Simulation summary

| compound | case | theory | remark | quadrupole coupling C_Q of ⁶⁷Zn [MHz] |
|---|---|---|---|---|
| amorphous Ga-Zn mixed oxide with a molar Ga-to-Zn ratio of 1:2 | Zn atom (bonded to 4 O; 3.61 Å from the defect) at an O vacancy holding one H (charge +1; as H on metal; the missing O was bonded to 1 Ga and 3 Zn; nearest metals Ga at 1.9 Å, Zn at 2.0 Å, Zn at 2.5 Å, Zn at 2.6 Å and Zn at 3.5 Å) | HSE06 on r2SCAN geometries | such values missed their lab check; a learned potential made the glass | -21.7 |